DFT results

Compound & Symmetry & Method & Result \\
\hline
NiAs-type SnCu & - & r2SCAN meta-GGA & rms vibrational amplitude of copper in the c direction at 298 K 0.081 Å; u$_{rms}$ of Cu perpendicular to c at 298 K 0.110 Å; rms vibrational amplitude of tin in the c direction at 298 K 0.097 Å; u$_{rms}$ of Sn perpendicular to c at 298 K 0.099 Å \\
PdNaPS$_4$ & I4/mcm & r2SCAN meta-GGA & rms vibrational amplitude of sodium in the c direction at 298 K 0.250 Å; u$_{rms}$ of Na perpendicular to c at 298 K 0.185 Å; rms vibrational amplitude of palladium in the c direction at 298 K 0.084 Å; u$_{rms}$ of Pd perpendicular to c at 298 K 0.139 Å; rms vibrational amplitude of phosphorus in the c direction at 298 K 0.091 Å; u$_{rms}$ of P perpendicular to c at 298 K 0.138 Å \\
V$_2$P$_3$O$_{12}$ & P$\bar{1}$ & r2SCAN+U & √⟨u_a²⟩ of V at 298 K 0.067 Å; r.m.s. amplitude of vibration of vanadium parallel to the b axis at 298 K 0.066 Å; rms vibrational amplitude of vanadium in the c direction at 298 K 0.070 Å; √⟨u_a²⟩ of P at 298 K 0.067 Å; r.m.s. amplitude of vibration of phosphorus parallel to the b axis at 298 K 0.067 Å; rms vibrational amplitude of phosphorus in the c direction at 298 K 0.073 Å \\
K$_2$GeAs$_2$ & Ibam & r2SCAN+rVV10 & √⟨u_a²⟩ of K at 298 K 0.154 Å; r.m.s. amplitude of vibration of potassium parallel to the b axis at 298 K 0.155 Å; rms vibrational amplitude of potassium in the c direction at 298 K 0.182 Å; √⟨u_a²⟩ of Ge at 298 K 0.118 Å; r.m.s. amplitude of vibration of germanium parallel to the b axis at 298 K 0.124 Å; rms vibrational amplitude of germanium in the c direction at 298 K 0.105 Å \\
GaNaTe₂ & I4/mcm, no. 140 & r2SCAN+rVV10 & rms vibrational amplitude of sodium in the c direction at 298 K 0.187 Å; u$_{rms}$ of Na perpendicular to c at 298 K 0.234 Å; rms vibrational amplitude of gallium in the c direction at 298 K 0.103 Å; u$_{rms}$ of Ga perpendicular to c at 298 K 0.135 Å; rms vibrational amplitude of tellurium in the c direction at 298 K 0.119 Å; u$_{rms}$ of Te perpendicular to c at 298 K 0.131 Å \\
NiCaSi$_2$ & Cmcm & r2SCAN meta-GGA & √⟨u_a²⟩ of Si at 298 K 0.093 Å; r.m.s. amplitude of vibration of silicon parallel to the b axis at 298 K 0.076 Å; rms vibrational amplitude of silicon in the c direction at 298 K 0.077 Å \\
melilite-type CuBa$_2$Ge$_2$O$_7$ & - & r2SCAN meta-GGA & rms vibrational amplitude of oxygen in the c direction at 298 K 0.106 Å; u$_{rms}$ of O perpendicular to c at 298 K 0.135 Å \\
BaMnSnF6 & P3 & r2SCAN+U & rms vibrational amplitude of fluorine in the c direction at 298 K 0.137 Å; u$_{rms}$ of F perpendicular to c at 298 K 0.139 Å \\
ULa$_6$O$_{12}$ & R$\bar{3}$ & r2SCAN meta-GGA & rms vibrational amplitude of lanthanum in the c direction at 298 K 0.070 Å; u$_{rms}$ of La perpendicular to c at 298 K 0.070 Å; rms vibrational amplitude of uranium in the c direction at 298 K 0.059 Å; u$_{rms}$ of U perpendicular to c at 298 K 0.058 Å; rms vibrational amplitude of oxygen in the c direction at 298 K 0.088 Å; u$_{rms}$ of O perpendicular to c at 298 K 0.090 Å \\
Ni8Ge & I4/mmm & r2SCAN meta-GGA & rms vibrational amplitude of nickel in the c direction at 298 K 0.067 Å; u$_{rms}$ of Ni perpendicular to c at 298 K 0.067 Å; rms vibrational amplitude of germanium in the c direction at 298 K 0.066 Å; u$_{rms}$ of Ge perpendicular to c at 298 K 0.071 Å \\
WLa$_2$N$_4$ & Fddd & r2SCAN meta-GGA & √⟨u_a²⟩ of N at 298 K 0.097 Å; r.m.s. amplitude of vibration of nitrogen parallel to the b axis at 298 K 0.098 Å; rms vibrational amplitude of nitrogen in the c direction at 298 K 0.093 Å \\
Zn2SiO4 & Pbca & r2SCAN meta-GGA & √⟨u_a²⟩ of Zn at 298 K 0.083 Å; r.m.s. amplitude of vibration of zinc parallel to the b axis at 298 K 0.091 Å; rms vibrational amplitude of zinc in the c direction at 298 K 0.090 Å; √⟨u_a²⟩ of Si at 298 K 0.070 Å; r.m.s. amplitude of vibration of silicon parallel to the b axis at 298 K 0.070 Å; rms vibrational amplitude of silicon in the c direction at 298 K 0.071 Å \\